At the DFT (r2SCAN) level, SrMgSn (P4/nmm) shows an αs (opaque sample) of 53 %, a T_lum (film thickness 10 nm) of 13 %, a spectral extent of optical hyperbolicity of 0.00 eV and a mean imaginary part of the interband dielectric function from 800 to 2500 nm of 3.4. At the r²SCAN+rVV10 level, LaZnSb (P3m1) shows an αs (opaque sample) of 51 %, a T_lum (film thickness 10 nm) of 30 %, a spectral extent of optical hyperbolicity of 0.00 eV and a mean imaginary part of the interband dielectric function from 800 to 2500 nm of 22. At the DFT (r2SCAN) level, Hg2ZnO3 (Cmc2_1) shows an αs (opaque sample) of 80 %, a T_lum (film thickness 10 nm) of 71 %, a spectral extent of optical hyperbolicity of 0.00 eV and a mean imaginary part of the interband dielectric function from 800 to 2500 nm of 4.4. At the DFT (r2SCAN) level, Cr5N6 (P6_3/mcm) shows an αs (opaque sample) of 51 %, a T_lum (film thickness 10 nm) of 22 %, a spectral extent of optical hyperbolicity of 0.00 eV and a mean imaginary part of the interband dielectric function from 800 to 2500 nm of 14. At the r²SCAN+rVV10 level, Ra3In2Bi4 (C2/m) shows an αs (opaque sample) of 57 %, a T_lum (film thickness 10 nm) of 31 %, a spectral extent of optical hyperbolicity of 0.00 eV and a mean imaginary part of the interband dielectric function from 800 to 2500 nm of 12. According to DFT (r2SCAN), Y2ScInC (P4/mmm) has an αs (opaque sample) of 54 %, a T_lum (film thickness 10 nm) of 22 %, a spectral extent of optical hyperbolicity of 0.00 eV and a mean imaginary part of the interband dielectric function from 800 to 2500 nm of 16. According to r²SCAN+rVV10, Ba2SrSiO (P4/mmm) has an αs (opaque sample) of 63 %, a T_lum (film thickness 10 nm) of 40 %, a spectral extent of optical hyperbolicity of 0.00 eV and a mean imaginary part of the interband dielectric function from 800 to 2500 nm of 11. According to r²SCAN+rVV10, Ba2AuAt (R-3m) has an αs (opaque sample) of 60 %, a T_lum (film thickness 10 nm) of 65 %, a spectral extent of optical hyperbolicity of 0.22 eV and a mean imaginary part of the interband dielectric function from 800 to 2500 nm of 15.